Simulation summary

| Compound | Space group | Theory | Remark | Result |
|---|---|---|---|---|
| Co2NiPt | I4/mmm | EAM (force field) | - | c44 91.95 GPa; Poisson's ratio (Voigt–Reuss–Hill average) 0.366; aggregate compressional wave velocity VP 4.559 km s⁻¹; polycrystalline transverse sound velocity 2.098 km s⁻¹; Debye characteristic temperature from elastic data 309.7 K |
| ZnHgSTe | #160 | Stillinger-Weber (force field) | - | c44 21.65 GPa; Poisson's ratio (Voigt–Reuss–Hill average) 0.336; aggregate compressional wave velocity VP 3.809 km s⁻¹; polycrystalline transverse sound velocity 1.893 km s⁻¹; Debye characteristic temperature from elastic data 211.8 K |
| A-type Y2O3 | P-3m1 | PET-OMat-S+D3(BJ) (machine-learned potential) | - | c44 80.52 GPa |
| Ca6SnGeO2 | #123 | LDA | doubtful | c44 54.78 GPa; Poisson's ratio (Voigt–Reuss–Hill average) 0.190; aggregate compressional wave velocity VP 5.950 km s⁻¹; polycrystalline transverse sound velocity 3.679 km s⁻¹; Debye characteristic temperature from elastic data 440.8 K |